First-principles data

| Crystal | Symmetry | Case | Theory | Remark | Magnetic moment [μB/atom] |
|---|---|---|---|---|---|
| EuNiSi3 | I4mm | lattice fixed to that of EuNiGe3 | r2SCAN | - | 1.34 |
| MnNi3Co | I4mm | - | PBEsol | doubtful: the cells may be in different spin or electronic states, so their differences needn't come from the stated change | 1.37 |
| In2MnZnF6 | Fm-3m | uniaxial [110] strain of -3%, laterally clamped | HSE06 | - | 0.50 |
| CrS (chromous sulfide) | P63/mmc | - | LDA | not the ground state; doubtful: it relaxed to a cell whose proportions differ from the given one's by over 8% | 0.00 |
| SrRh2O6 | P-31m | - | SCAN | - | 0.45 |
| Sc2Co3Al | P63/mmc | lattice fixed to that of Sc2Co3In | LDA | - | 0.39 |
| CrCo3Sb4 | P-3m1 | up-up-down spin configuration | PBEsol | - | 0.14 |
| Sr2FeZnO6 | Fm-3m | under an applied pressure of 6 GPa | r2SCAN | - | 0.40 |